We ran PBEsol ΔSCF on r2SCAN+rVV10 geometries on a Cl atom (in Cl3Hf; bonded to Hf, and to Ti of the surface; one of 2 alike) of the adsorbed product of the step HfCl4 → HfCl3* + Cl* on clean rutile-TiO2(110) slab (coverage 0.87 per nm²) (remark: not checked against measurements; the product may have lower forms) and found that its Cl 2p3/2 XPS chemical shift referenced to the Cl atom bonded to Hf in the free HfCl4 molecule is -1.82 eV.

We ran r2SCAN ΔSCF on r2SCAN+rVV10 geometries on a Cl atom (in Cl4W; bonded to W, and to Ni of the surface; one of 2 alike) of reacted WCl6 (split into Cl4W (on Ni and Si) and 2 × Cl (on Si)) on clean NiSi(010) (Pnma setting, b the shortest axis) (coverage 0.89 per nm²) (remark: not checked against measurements; the thin slab distorts; the surface is metastable, as it has a lower form; other products may be lower) and found that its chemical shift of the chlorine 2p3/2 binding energy relative to chlorine bonded to tungsten in WCl6 vapour, corrected by adding the work function of the adsorbate-free surface is -2.58 eV, its initial-state contribution to the Cl 2p3/2 core-level shift relative to Cl bonded to W in gas-phase WCl6, with the work function of the adsorbate-free surface added is -0.53 eV and its final-state effect on the Cl 2p3/2 core-electron binding energy shift from Cl bonded to W in gaseous WCl6, with energy scales aligned by adding the adsorbate-free surface's work function is -2.05 eV.

When a Cl atom (in BCl2H5HfN3; bonded to B; one of 2 alike) of the adsorbed product of the step Hf-N-H* + BCl3 → Hf-N-BCl2* + HCl (earlier: HfCl4 binds at N-H and loses Cl as HCl, then NH3 replaces the grafted group's Cl with NH2, releasing HCl (three times)) on β-Si3N4(0001) (6.0 NH2/nm², 6.0 NH/nm²) (coverage 0.67 per nm²) is calculated with r2SCAN ΔSCF on r2SCAN+rVV10 geometries (remark: not checked against measurements; the product may have lower forms), the Cl 2p3/2 XPS chemical shift referenced to the Cl atom bonded to B in the free BCl3 molecule is -4.68 eV, the initial-state component of the Cl 2p3/2 binding energy shift with respect to Cl bound to B in gaseous BCl3 is -3.48 eV and the final-state contribution to the Cl 2p3/2 core-level shift relative to Cl bonded to B in gas-phase BCl3 is -1.20 eV.

When a Cl atom (in ClF; bonded to F, and to 2 O of the surface) of reacted ClF3 (split into ClF (on O) and 2 × F (on Zr)) on hydroxylated monoclinic ZrO2(-111), with 4.5 bridging OH per nm² (coverage 0.75 per nm²) is calculated with PBEsol ΔSCF on r2SCAN+rVV10 geometries (remark: not checked against measurements; other products may be lower; less sure, as electrons probably drifted into a level that the hole pulls down), the ΔBE(Cl 2p3/2) vs. gas-phase ClF3 (reference Cl bonded to 3 F) is -4.81 eV.

We ran PBEsol ΔSCF on r2SCAN+rVV10 geometries on a Cl atom (bonded to Ti of the surface; one of 2 alike) of reacted SiH2Cl2 (split into SiH2 (on Si and Ti) and 2 × Cl (on Ti)) on clean (001) face of TiSi2 in the C54 structure (coverage 0.64 per nm²) (remark: not checked against measurements; the thin slab distorts; the surface is metastable, as it has a lower form; other products may be lower) and found that its chemical shift of the chlorine 2p3/2 binding energy relative to chlorine bonded to silicon in SiH2Cl2 vapour, corrected by adding the work function of the adsorbate-free surface is -4.55 eV.

We ran r2SCAN ΔSCF on r2SCAN+rVV10 geometries on a Cl atom (in BCl2; bonded to B, and to 2 Hf of the surface) of reacted BCl3 (split into BCl2 (on Hf and O) and Cl (on Hf)) on bare m-HfO2(001) surface (coverage 0.95 per nm²) (remark: not checked against measurements; the surface is metastable, as it has a lower form; other products may be lower) and found that its Cl 2p3/2 XPS chemical shift referenced to the Cl atom bonded to B in the free BCl3 molecule is -1.83 eV, its initial-state component of the Cl 2p3/2 binding energy shift with respect to Cl bound to B in gaseous BCl3 is -0.03 eV and its final-state contribution to the Cl 2p3/2 core-level shift relative to Cl bonded to B in gas-phase BCl3 is -1.80 eV.

When a Cl atom (bonded to Al and 2 Ru of the surface; one of 2 alike) of reacted WCl6 (split into Cl4W (on Al and Ru) and 2 × Cl (on Al and Ru)) on bare RuAl(110) (coverage 1.00 per nm²) is calculated with RPBE ΔSCF on r2SCAN+rVV10 geometries (remark: not checked against measurements; other products may be lower), the chemical shift of the chlorine 2p3/2 binding energy relative to chlorine bonded to tungsten in WCl6 vapour, corrected by adding the work function of the adsorbate-free surface is -2.16 eV.

We ran PBEsol ΔSCF on r2SCAN+rVV10 geometries on a Cl atom (in BClH2N; bonded to B) of the adsorbed product of the step O-BCl2* + NH3 → O-BCl(NH2)* + HCl (earlier: BCl3 binds at O-H and loses Cl as HCl) on α-cristobalite SiO2(101) with 4.9 single silanols per nm² (coverage 0.61 per nm²) (remark: not checked against measurements; the product may have lower forms) and found that its Cl 2p3/2 XPS chemical shift referenced to the Cl atom bonded to B in the free BCl3 molecule is -1.08 eV.

We ran PBEsol ΔSCF on r2SCAN+rVV10 geometries on a Cl atom (in Cl3W; bonded to W, and to 2 Ru of the surface) of the adsorbed product of the step WCl4* → WCl3* + Cl* (earlier: WCl5 dissociates at its bond to Cl) on clean Ru(0001) surface (coverage 0.99 per nm²) (remark: not checked against measurements; the product may have lower forms) and found that its chemical shift of the chlorine 2p3/2 binding energy relative to chlorine bonded to hydrogen in HCl vapour, corrected by adding the work function of the adsorbate-free surface is -3.10 eV.

When a Cl atom (bonded to 3 Mo of the surface; one of 2 alike) of the adsorbed product of the step WCl4* → WCl3* + Cl* (earlier: WCl5 dissociates at its bond to Cl) on clean Mo(110) surface (coverage 0.89 per nm²) is calculated with r2SCAN ΔSCF on r2SCAN+rVV10 geometries (remark: not checked against measurements; the product may have lower forms), the chemical shift of the chlorine 2p3/2 binding energy relative to chlorine bonded to hydrogen in HCl vapour, corrected by adding the work function of the adsorbate-free surface is -3.47 eV, the initial-state contribution to the Cl 2p3/2 core-level shift relative to Cl bonded to H in gas-phase HCl, with the work function of the adsorbate-free surface added is 0.86 eV and the final-state effect on the Cl 2p3/2 core-electron binding energy shift from Cl bonded to H in gaseous HCl, with energy scales aligned by adding the adsorbate-free surface's work function is -4.33 eV.

When a Cl atom (bonded to Si; one of 2 alike) of intact adsorbed SiCl2 on Si(100)-p(2×2) (clean, buckled dimers) (coverage 0.85 per nm²) is calculated with r2SCAN ΔSCF on r2SCAN+rVV10 geometries (remark: not checked against measurements; at best metastable, as a reacted form is lower), the Cl 2p3/2 XPS chemical shift referenced to the Cl atom bonded to Si in the free SiCl2 molecule is -1.71 eV, the initial-state component of the Cl 2p3/2 binding energy shift with respect to Cl bound to Si in gaseous SiCl2 is 0.22 eV and the final-state contribution to the Cl 2p3/2 core-level shift relative to Cl bonded to Si in gas-phase SiCl2 is -1.93 eV.

When a Cl atom (bonded to Hf; accepting an H bond from O) of intact adsorbed HfCp2Cl2 on amorphous Al2O3 with 7.2 OH per nm² (coverage 0.90 per nm²) is calculated with r2SCAN ΔSCF on r2SCAN+rVV10 geometries (remark: not checked against measurements; one small patch, and a learned potential made the glass; the surface is metastable, as it has a lower form), the core-level Cl 2p3/2 binding-energy shift (relative to Cl bonded to Hf in gaseous HfCp2Cl2) is -1.14 eV, the initial-state part of the Cl 2p3/2 shift (relative to Cl bonded to Hf in gaseous HfCp2Cl2) is -0.45 eV and the final-state (screening) part of the Cl 2p3/2 shift (relative to Cl bonded to Hf in gaseous HfCp2Cl2) is -0.69 eV.

We ran RPBE ΔSCF on r2SCAN+rVV10 geometries on a Cl atom (bonded to Hf, and to Al of the surface; one of 4 alike) of intact adsorbed HfCl4 on bare NiAl(110) (coverage 1.08 per nm²) (remark: not checked against measurements) and found that its chemical shift of the chlorine 2p3/2 binding energy relative to chlorine bonded to hafnium in HfCl4 vapour, corrected by adding the work function of the adsorbate-free surface is -2.62 eV.

When a Cl atom (bonded to Si of the surface) of reacted MoCl5 (split into Cl3Mo (on Co and Si), Cl (on Co and Si) and Cl (on Si)) on Si-terminated bare CoSi2(111) surface (outermost trilayer Si-Co-Si) (coverage 0.91 per nm²) is calculated with PBEsol ΔSCF on r2SCAN+rVV10 geometries (remark: not checked against measurements; other products may be lower), the chemical shift of the chlorine 2p3/2 binding energy relative to chlorine bonded to hydrogen in HCl vapour, corrected by adding the work function of the adsorbate-free surface is -3.82 eV.

We ran HSE06 ΔSCF on r2SCAN+rVV10 geometries on a Cl atom (in AlClHO; bonded to Al) of the adsorbed product of the step O-AlCl2* + H2O → O-AlCl(OH)* + HCl (earlier: AlCl3 monomer binds at O-H and loses Cl as HCl) on OH-terminated amorphous InGaZnO4 (6.9 OH nm⁻²) (coverage 0.86 per nm²) (remark: not checked against measurements; one small patch, and a learned potential made the glass; the surface is metastable, as it has a lower form; the product may have lower forms) and found that its Cl 2p3/2 XPS chemical shift referenced to the Cl atom bonded to Al in the free AlCl3 molecule is -2.86 eV.

When a Cl atom (in Cl3Hf; bonded to Hf, and to Pt of the surface) of the adsorbed product of the step HfCl4 → HfCl3* + Cl* on clean Pt(111) surface (coverage 0.94 per nm²) is calculated with r2SCAN ΔSCF on r2SCAN+rVV10 geometries (remark: not checked against measurements; the program warned about the relaxation's electronic state; the product may have lower forms), the chemical shift of the chlorine 2p3/2 binding energy relative to chlorine bonded to hafnium in HfCl4 vapour, corrected by adding the work function of the adsorbate-free surface is -2.37 eV, the initial-state contribution to the Cl 2p3/2 core-level shift relative to Cl bonded to Hf in gas-phase HfCl4, with the work function of the adsorbate-free surface added is 0.33 eV and the final-state effect on the Cl 2p3/2 core-electron binding energy shift from Cl bonded to Hf in gaseous HfCl4, with energy scales aligned by adding the adsorbate-free surface's work function is -2.70 eV.

We ran r2SCAN ΔSCF on r2SCAN+rVV10 geometries on a Cl atom (bonded to Ta, and to Ir of the surface; one of 4 alike) of intact adsorbed TaCl5 on bare Ir(111) (coverage 0.98 per nm²) (remark: not checked against measurements) and found that its Cl 2p3/2 BE shift (adsorbate-free surface's work function added, ref. Ta-bound Cl in TaCl5 gas, 2.27 Å from its non-H neighbor) is -2.47 eV, its initial-state part of the Cl 2p3/2 shift (relative to Cl bonded to Ta in gaseous TaCl5, 2.27 Å from its heavy neighbour, after adding the adsorbate-free surface's work function) is 0.16 eV and its final-state (screening) part of the Cl 2p3/2 shift (relative to Cl bonded to Ta in gaseous TaCl5, 2.27 Å from its heavy neighbour, after adding the adsorbate-free surface's work function) is -2.63 eV.

We ran r2SCAN ΔSCF on r2SCAN+rVV10 geometries on a Cl atom (bonded to Si) of intact adsorbed SiCl4 on clean Rh(111) surface (coverage 1.01 per nm²) (remark: not checked against measurements; at best metastable, as a reacted form is lower; a charge-transfer final state, so the main line may lie higher) and found that its chemical shift of the chlorine 2p3/2 binding energy relative to chlorine bonded to silicon in SiCl4 vapour, corrected by adding the work function of the adsorbate-free surface is -0.82 eV and its final-state effect on the Cl 2p3/2 core-electron binding energy shift from Cl bonded to Si in gaseous SiCl4, with energy scales aligned by adding the adsorbate-free surface's work function is -1.93 eV.

We ran r2SCAN ΔSCF on r2SCAN+rVV10 geometries on a Cl atom (in ClH2Si; bonded to Si) of reacted SiH2Cl2 (split into ClH2Si (on As) and Cl (on Ga)) on GaAs(110) (clean surface) (coverage 0.74 per nm²) (remark: not checked against measurements; other products may be lower) and found that its Cl 2p3/2 XPS chemical shift referenced to the Cl atom bonded to Si in the free SiH2Cl2 molecule is -1.59 eV, its initial-state component of the Cl 2p3/2 binding energy shift with respect to Cl bound to Si in gaseous SiH2Cl2 is 0.55 eV and its final-state contribution to the Cl 2p3/2 core-level shift relative to Cl bonded to Si in gas-phase SiH2Cl2 is -2.14 eV.

We ran r2SCAN ΔSCF on r2SCAN+rVV10 geometries on a Cl atom (bonded to Ti of the surface) of the adsorbed product of the step MoO2Cl2 → MoO2Cl* + Cl* on TiN(100) (clean surface) (coverage 0.86 per nm²) (remark: not checked against measurements; the product may have lower forms) and found that its chemical shift of the chlorine 2p3/2 binding energy relative to chlorine bonded to molybdenum in MoO2Cl2 vapour, corrected by adding the work function of the adsorbate-free surface is -5.81 eV, its initial-state contribution to the Cl 2p3/2 core-level shift relative to Cl bonded to Mo in gas-phase MoO2Cl2, with the work function of the adsorbate-free surface added is -3.65 eV and its final-state effect on the Cl 2p3/2 core-electron binding energy shift from Cl bonded to Mo in gaseous MoO2Cl2, with energy scales aligned by adding the adsorbate-free surface's work function is -2.16 eV.

When a Cl atom (bonded to Mo, and to Zn of the surface; Cl-Mo 2.69 Å, Cl-surface Zn 2.34 Å) of intact adsorbed MoO2Cl2 on hydroxylated wurtzite ZnO(0001), with 5.6 bridging OH per nm² (coverage 0.92 per nm²) is calculated with r2SCAN ΔSCF on r2SCAN+rVV10 geometries (remark: not checked against measurements; the slab has an unscreened polarization field; partly dissociated, with a bond stretched by over 18%; a bond of the surface opens), the Cl 2p3/2 XPS chemical shift referenced to the Cl atom bonded to Mo in the free MoO2Cl2 molecule is -4.61 eV, the initial-state component of the Cl 2p3/2 binding energy shift with respect to Cl bound to Mo in gaseous MoO2Cl2 is -3.23 eV and the final-state contribution to the Cl 2p3/2 core-level shift relative to Cl bonded to Mo in gas-phase MoO2Cl2 is -1.38 eV.